Q: What does DFT (LDA) give for MgCl2 (magnesium chloride) in Fm-3m (remark: doubtful: it includes the strain energy of another functional's geometry)?
A: The relative energy (octahedral 1T polymorph taken as zero) is 288.2 meV atom⁻¹.

Task: estimate the SevenNet-l3i5 (machine-learned potential) result for MoRe in R-3m.
Answer: formation energy 0.11 eV per atom